Ta2V2CN [Imm2, No. 44] was studied in HSE (remark: doubtful: it includes the strain energy of another functional's geometry), where its formation enthalpy equals -0.64 eV per atom.
Within GGA-PBEsol, AuPd2Sn [I-4m2, No. 119] is found to have a mean density of states in a window of roughly ±0.2 eV centred on E_F of 0.402 states/eV per atom, a ⟨v_F⟩ of 7.385 10⁵ m/s, a direction-averaged Drude plasma frequency of 6.084 eV, an intraband plasma energy for polarisation parallel to the basal plane of 5.675 eV, an intraband plasma energy for polarisation parallel to the c axis of 6.828 eV and an orientation-averaged ρλ product of 10.83 10⁻¹⁶ Ω m².
Within r²SCAN, D019 MoIr3 (remark: doubtful) is found to have a mean density of states in a window of roughly ±0.2 eV centred on E_F of 0.659 states/eV per atom.
Within LDA, CsRb2Cl3 [P-3m1] is found to have a bulk modulus B_0 of 21 GPa.
ordered Mg0.2Hg0.8Se0.2Te0.8 [Imm2, No. 44] was studied in GAM (remark: without LO-TO splitting), where its top zone-centre optical mode equals 230 cm⁻¹.
Sc2NS [R3m, No. 160] was studied in r²SCAN, where its formation enthalpy equals -2.08 eV per atom.
Within PBEsol+D3, Ca4As2HI [R-3m, No. 166] is found to have a CBM effective mass of 0.60 m_0.
Ta4Pd5Pt [Cmmm] was studied in r2SCAN+rVV10, where its mean atomic volume equals 15.7 A^3/atom.